Computed values

1. α-cristobalite SiO2(101) with a single-silanol density of 4.9 nm⁻², band of the antisymmetric Si-O stretch of O bonded to two Si (one mode per cell) at the reacting site after the step O-SiH3* + H2O → O-SiH2(OH)* + H2 (earlier: SiH3(NiPr2) binds at O-H and loses NiPr2 as HNiPr2), cell area 1.6 nm²: r²SCAN+rVV10 (remark: the product may have lower forms) bond length averaged over the stretching bonds 1.613 Å, Cartesian interatomic force constant along the bond 27.3 eV/Å²
2. dimerized Ge(100)-(2×1) slab with one Ge–OH and one Ge–H bond per dimer (all Ge–OH on the same side of the row), band of the Hf-N stretch of N bonded to two C and Hf (mixed with the rock of CH3 bonded to N; 2 modes per cell) at the reacting site after the step O-H* + Hf(NMe2)4 → O-Hf(NMe2)3* + HNMe2, cell area 1.3 nm²: r²SCAN+rVV10 (remark: the product may have lower forms) bond length averaged over the stretching bonds 2.046 Å, Cartesian interatomic force constant along the bond 17.3 eV/Å², contrib. of named motion to band 44 %
3. OH-functionalized Si(111) surface with one group bonded to each top-layer Si, band of the Si-O stretch of OH bonded to Si (mixed with the motion of the slab's own bonds; one mode per cell), cell area 1.2 nm²: rev-vdW-DF2 (remark: an idealized termination) bond length averaged over the stretching bonds 1.688 Å
4. β-Si3N4(0001) with NH2 and NH coverages of 6.0 and 6.0 nm⁻², band of the N-H stretch of weakly hydrogen-bonded NH bonded to two Si (one mode per cell) at the reacting site before the step N-H* + SiMe3Cl → N-SiMe2Cl* + CH4, cell area 1.5 nm²: rev-vdW-DF2 bond length averaged over the stretching bonds 1.032 Å
5. hydroxylated alpha-Al2O3 (0001) carrying 15.3 × 10¹⁴ bridging OH/cm², band of the O-H stretch of OH bonded to two Al (the lower in wavenumber of 2 such; one mode per cell) at the reacting site before the step O-H* + SiMe2(NMe2)2 → O-SiMe2(NMe2)* + HNMe2, cell area 1.4 nm²: rev-vdW-DF2 bond length averaged over the stretching bonds 0.972 Å
6. clean Si0.5Ge0.5(001)-2×1, band of the Si-H stretch of SiH bonded to two Ge and Si (one mode per cell) at the reacting site after the step SiH4(g) → SiH3* + H* (at the two atoms of one dimer (bare Si and bare Si)), cell area 2.5 nm²: rev-vdW-DF2 (remark: the product may have lower forms) bond length averaged over the stretching bonds 1.507 Å
7. AlN(10-10) with NH2 and H coadsorbed one per site on all first-layer Al and N atoms respectively, band of the symmetric N-H stretch of weakly hydrogen-bonded NH2 bonded to Al (one mode per cell) at the reacting site after the step N-H* + Hf(NMe2)4 → N-Hf(NMe2)3* + HNMe2, cell area 0.9 nm²: GGA-PBEsol (remark: the product may have lower forms) bond length averaged over the stretching bonds 1.025 Å